| formula | space group | system | theory | remark | result |
|---|---|---|---|---|---|
| monoclinic Ni₄PtPd₃Fe₄Co₄ | C2/m | - | r²SCAN | - | heat of formation -0.06 eV/atom |
| monoclinic AlPd₃Pt₄ | C2/m | substitutional thallium on the aluminum site (Tl_Al), 1/4 substitution | r2SCAN+SOC | doubtful: it includes the strain energy of another functional's geometry | substitutional energy 2.75 eV |
| HfSn2S6 | C2/m | - | rev-vdW-DF2 | - | volume per atom 22.9 A^3/atom |
| rhombohedral ordered In₀.₂₅Al₀.₇₅P₀.₂₅As₀.₇₅ | R3m | substitutional cadmium on the indium site (Cd_In), 1/4 substitution | r²SCAN | - | a 4.044 Å; lattice parameter c 39.88 Å; mean distance between the dopant and its 4 nearest neighbours 2.549 Å; ΔV_atom/V_atom -0.172 % |
| monoclinic ordered Sr₀.₅Ca₁.₅PdNiAs₄ | Cm | - | GGA-PBEsol | - | DOS near E_F (about ±0.4 eV) 0.371 states/eV per atom; excess enthalpy over a mechanical mixture of Amm2 Sr₂PdNiAs₄ and Amm2 Ca₂PdNiAs₄ 5.764 meV/atom |
| tetragonal AlGa₃La(100) surface | I4mm | t_film = 6.7 Å | HSEsol | - | theoretical band-gap energy 0.00 eV |
| trigonal RbGeVCl₆ | P312 | - | HSE | doubtful | electron band mass 4.02 m_e |
| ZnInNO | Pca21 | (100) surface, 14.7 Å film | HISS | - | theoretical band-gap energy 2.02 eV |
| hexagonal Zn₃La₄Si₅ | P-6m2 | substitutional copper on the zinc site (Cu_Zn) (site 1 of 2), 1/9 substitution | HSE | - | DOS near E_F (about ±0.4 eV) 0.380 states/eV per atom |
| tetragonal ZnY₅ | P4/mmm | - | PET-OMAD-S (machine-learned potential) | - | lowest ω_opt(Γ) (< 0 if imaginary) 61.38 cm^-1 |
| monoclinic Cu₃SbTeS₃ | Cm | - | PET-OMat-S (machine-learned potential) | - | volume per atom 21.7 A^3/atom |
| hexagonal InZnMg(11-20) surface | P-6m2 | t_film = 11.6 Å | HSE | doubtful: it includes the strain energy of another functional's geometry | specific surface energy 0.57 J/m2 |
| monoclinic Mo₈WNb₂(001) surface | C2/m | t_film = 6.8 Å | HSE | - | theoretical band-gap energy 0.00 eV |
| monoclinic Ge₃Se₄(110) surface | C2/m | t_film = 10.7 Å | GGA-PBEsol | - | DOS near E_F (about ±0.2 eV) 0.227 states/eV per atom |
| tetragonal Hf₂As | P4/nmm | - | TPSS | - | volume per atom 19.0 A^3/atom |
| monoclinic ScLuY₂O₆(010) surface | P2₁/c | t_film = 8.2 Å | HISS | doubtful: it includes the strain energy of another functional's geometry | specific surface energy 1.49 J/m2 |
| tetragonal ordered Mg₁.₅Zn₀.₅ScAu | P-4m2 | - | r²SCAN | - | a 4.690 Å; lattice parameter c 6.747 Å |
| ReO3-type TiF₃ | - | substitutional zirconium on the titanium site (Zr_Ti), 1/8 substitution | GGA-PBEsol | - | DOS near E_F (about ±0.4 eV) 0.537 states/eV per atom; degree of spin polarisation around E_F 90.73 %; net μ_spin per cell 8 Bohr magnetons; largest single-site spin moment (m_max) 0.878 Bohr magnetons |
| ZnVO3 | Cmcm | (010) surface, 10.2 Å film | HSE | - | average nearest-neighbor distance 1.805 Å; separation of the film's two opposite outermost atomic planes 9.749 Å; min. internuclear distance 1.569 Å |
| 6H-RuBaO₃ | P6₃/mmc | substitutional selenium on the oxygen site (Se_O) (site 2 of 2), 1/18 substitution | optB86b-vdW | doubtful: it includes the strain energy of another functional's geometry | substitutional energy 4.33 eV |
| tetragonal HfNiAs₂ | P4/nmm | - | r²SCAN | - | a 3.795 Å; lattice parameter c 8.858 Å; mass per unit volume 10.07 g cm⁻³; average nearest-neighbor distance 2.564 Å; min. internuclear distance 2.375 Å |
| hexagonal Ni₃Ti₇ | P6₃mc | - | r²SCAN | - | theoretical band-gap energy 0.00 eV |
| tetragonal AlAgMg₂Se₄(100) surface | I-42m | t_film = 11.9 Å | r²SCAN | - | ionisation energy 6.13 eV |
| trigonal Zr₃Se₂Te₄ | P-3m1 | neutral vacancy on the zirconium sublattice (V_Zr) (next to 6 Te), 36-atom supercell, referenced to the pure elements | rVV10 | - | formation energy 4.33 eV |